With WC, we obtain for ordered Hf0.5Ti0.5O2(100) surface (No. 119) (5.9 Å thick film) a surface energy of 0.91 J/m². Calculations on a (001)-oriented surface of InI (indium iodide) (No. 63) (11.7 Å thick film) with DFT (r2SCAN) yield a surface energy of 0.15 J/m². Calculations on a film, in (010) orientation, of ordered Hf0.5Zr0.5Si (thickness ≈ 11 Å, indices referred to the ordered cell, Ti substituted for the outermost Zr) with DFT (r2SCAN) yield a magnetic moment of 0.19 μB/atom. Calculations on a neutral C interstitial in MgAl3B8 (Pmmm) (48-atom cell) with DFT (r2SCAN) yield a DOS within ~0.4 eV of EF of 0.093 states/eV per atom. With DFT-PBEsol, we obtain for the neutral V_Sb defect (site 4 of 5) in Al6Sb5As (No. 6) (vs. pure elements, 24 atoms/cell) a formation enthalpy of 3.13 eV. With DFT-PBEsol, we obtain for Ag2TlInI4 (silver thallium indium iodide) (No. 97) (remark: doubtful) a mean high-frequency relative permittivity of 7.780 and a mean long-wavelength refractive index of 2.789. With DFT-PBEsol, we obtain for a (100)-oriented surface of MgCu2O3 (magnesium copper oxide) (No. 59) (8.1 Å thick film) an electron affinity (EA) of 4.51 eV. Calculations on a neutral N interstitial in WMoN2 (P63/mmc) (32-atom cell) with DFT-PBE (remark: doubtful: the average over energy may be far from the value at the Fermi level itself, and can even change the other way) yield a DOS within ~0.4 eV of EF of 0.365 states/eV per atom. Calculations on Sc2InN3 (scandium indium nitride) (No. 12) with DFT-PBEsol yield a minimum nearest-neighbour distance of 2.189 Å. With DFT-PBE, we obtain for the (11-20) surface of Ge3Si (R3m) (4.0 Å film, hydrogen-capped) a valence band maximum below the vacuum level of 4.83 eV. Calculations on a (100)-oriented surface of TiNbSi4 (titanium niobium silicide) (No. 51) (3.6 Å thick film) with DFT (r2SCAN) yield a calculated VBM–CBM gap of 0.00 eV. Calculations on the neutral Li_i defect in monoclinic Ga2S3 (supercell size: 30 atoms, chemical potential limit: Ga-rich) with DFT-PBE yield a formation enthalpy of -0.80 eV. With DFT (LDA), we obtain for tetragonal SrSnO3 (I4/mcm) an E_f of -2.70 eV/atom. Calculations on a (111)-oriented surface of AcH2 (actinium hydride) (No. 225) (13.5 Å thick film) with DFT-PBEsol yield a work function φ of 2.46 eV. Calculations on B6As2PSb3 (No. 157) with DFT-PBE yield a compression modulus of 115 GPa. Calculations on InGaSeTe (Cm) with PBE+D3(BJ) yield a volume per atom of 30.4 Å³/atom.